Computed values

polar orthorhombic (Pca21) HfO$_2$ with Ba on 3.12% of the cation sites and compensating vacancies on 1.56% of the O sites, (111) film at +2% biaxial strain, one quasi-random Hf31BaO63 cell, single domain, axis 1 the long one and 3 along the polarization as counted from fluorite | r²SCAN+rVV10 (remark: not checked against measurements) | C11: 301 GPa | C22: 362 GPa | C33: 367 GPa | C23: 109 GPa | C13: 77 GPa | C12: 104 GPa
an O vacancy in amorphous InGaZnO4 (cooled at 3 K/ps), 168-atom sample no. 5 | r2SCAN (remark: a learned potential made the glass; not checked against measurements) | minimax barrier for long-range diffusion starting at the lowest-energy site, charge state +2: 1.63 eV
clean Cu(111), reaction HfCp2Cl2 → Hf(C5H5)2Cl* + Cl* (HfCp2Cl2 = dichlorobis(cyclopentadienyl)hafnium) at a full inhibitor layer of aniline (bound by aniline → C6H6N* + ½ H2; 5.4 per nm²), less one molecule per cell,, 1.48 nm² cell, gas at 10 Pa | transition-state theory on optB88-vdW//r²SCAN+rVV10 (remark: not checked against measurements; a product has no bond to the surface, and might desorb; a surface atom is drawn up, over an unknown barrier; from a constrained structure, not a true saddle; the product can fall back, so it assumes a further step that takes 1 s; with estimated vibrations) | log10(r$_{net}$ / s⁻¹) per site at 150 °C, competing reactions neglected: -30.3 | log10(r$_{net}$ / s⁻¹) per site at 250 °C, competing reactions neglected: -27.1 | log10(r$_{net}$ / s⁻¹) per site at 350 °C, competing reactions neglected: -24.9
intermediate of the gas-phase ligand exchange Cu(acac)2 + AlH(CH3)2 → CuH(acac) + Al(acac)(CH3)2, doublet, with both the old and the new bonds; acac: acetylacetonate | PW6B95-D3(BJ)//ωB97X-D3(BJ) (remark: not checked against measurements) | enthalpy change from the free reactants at 298 K: -127.3 kJ/mol
wurtzite gallium(III) nitride in #186, H interstitial (H$_{\mathrm{i}}$), in its lowest form at each charge | DD-r²SCAN (remark: not checked against measurements) | relaxation volume ΔV$_{rel}$ of the +1 charge state, Fermi energy at the valence band edge: 6.7 Å3 | relaxation volume in charge state +1 with the Fermi level at the conduction band minimum: 12.8 Å3 | gradient of formation energy against tensile biaxial strain, (001) plane, charge +1, p-type limit (E$_F$ at VBM): -121 meV/% | strain derivative of the defect formation energy under uniaxial tension along [100], charge state +1, Fermi level at the VBM: -41 meV/%
α-cristobalite SiO2(101) with 4.9 single silanols per nm², N atom (in C9H22N3, which has no bond to the surface; bonded to H and 2 C; donating an H bond to O) of reacted N,N'-diisopropyl-N'',N''-dimethylguanidine (turned into C9H22N3 (with H from the slab, with no bond to the surface)), coverage 0.61 per nm² | r²SCAN on r²SCAN+rVV10 geometries (remark: other products may be lower) | net Bader charge of the nitrogen atom in the ground state: -1.36 e | q$_{Bader}$(N) with the core hole (hole charge included): -1.25 e | ΔN$_{Bader}$ of the adsorbate (core-hole state minus ground state, overestimates charge transfer): 0.10
a free-standing (011) film of 6 cation layers cut from polar orthorhombic (Pca21) HfO2, polar axis c, with 1 × (F⁻ added on the positive face and O replaced by F on the negative face) per 37 Å² cell | HSE06 on r²SCAN+rVV10 geometries (remark: not checked against measurements; the k-mesh can miss a band edge) | ionization potential E$_{vac}$ − E$_{VBM}$ at the positively polarized surface: 8.98 eV | IP (P⁻ surface): 6.89 eV | EA of the positively polarized surface: 3.63 eV | electron affinity (negative polarization face): 1.54 eV | calculated bandgap energy (counting any surface states): 5.35 eV
ruthenium metal (Ru) in #194, freestanding 0.7 nm (10$\bar{1}$0) film, 6 atomic layers, both faces Ru-terminated and cut 0.78 Å above the next layer | RPBE on rescaled r²SCAN geometries (remark: this method missed its lab check on elements' work functions) | work function Φ: 4.63 eV
clean W(110), surface W atom (bonded to 10 W, and to O of the adsorbate; 0.1 Å above the adsorbate-free surface's top heavy atom) beside intact adsorbed MeOH, coverage 0.88 per nm² | RPBE ΔSCF on r²SCAN+rVV10 geometries (remark: its lab check passed, but had no case like this) | W 4f7/2 core-level binding energy (CLBE, Fermi-level reference, aligned to one measured peak): 31.41 eV | ΔBE(W 4f7/2) vs. the substrate peak: 0.02 eV
Nb7P4 in C2/m | optB88-vdW//rev-vdW-DF2 (remark: not checked against measurements) | harmonic formation enthalpy at 298 K relative to solid Nb and black P: -0.849 eV atom⁻¹
platinum silicide (PtSi) in #62, (100) surface plane, outer planes as cut: Si/Si/Pt/Pt at depths of 0.0/0.8/1.8/1.9 Å, axes: 5.7 × 3.6 × 6.0 Å | r²SCAN+rVV10//rev-vdW-DF2 (remark: not checked against measurements) | work function Φ: 5.16 eV; vs measured: PtSi (Pnma): work function = 4.97 eV
perovskite-structured LaAlO$_3$, (110) film at +2% biaxial strain, space group C2/c, pseudocubic axes a ≤ b, single domain at 0 K and fixed strain | LDA (remark: not checked against measurements) | large-signal out-of-plane permittivity over ±1 MV/cm: 25.6 | out-of-plane polarization change ΔP$_⊥$ under an applied field of 1 MV/cm: 2.18 μC cm⁻² | out-of-plane energy storage density at 1 MV/cm: 1.09 J/cm³
the gas-phase dissociative ionization e⁻ + WCpH2 → WH2⁺ (rearranged) + Cp + 2 e⁻ | CCSD(T)//ωB97X-D3(BJ) (remark: not checked against measurements; a ground state's spin is unsure) | thermochemical reaction threshold ΔE(0 K): 12.49 eV
cyclic surface species [C(CH$_2$CH$_3$)(Si)CHCHCHCH] on the Si termination of NiSi$_2$(111) | rev-vdW-DF2 (remark: this method missed its lab check) | reaction energy to form it from the gases CH$_4$, SiH$_4$ and H$_2$: 6.30 eV
amorphous indium gallium zinc oxide with an atomic ratio of In:Ga:Zn = 1:2:1, O atom (bonded to 1 In, 1 Ga and 1 Zn; 2.58 Å from the defect) at an O vacancy (charge 0; the missing O was bonded to 1 In and 2 Ga; nearest metals In at 1.6 Å, Ga at 1.7 Å, Ga at 2.9 Å, In at 3.1 Å and Zn at 3.4 Å) | HSE06 on r²SCAN geometries (remark: such values missed their lab check; a learned potential made the glass; includes a lasting rearrangement of the glass) | nuclear quadrupole coupling constant C_Q of ¹⁷O: 6.01 MHz
ZB Al$_{0.67}$Sc$_{0.33}$N containing 8.33% boron (cation basis), stress-free, one quasi-random Al28Sc16B4N48 cell | r²SCAN+rVV10 (remark: not checked against measurements) | a: 4.491 angstrom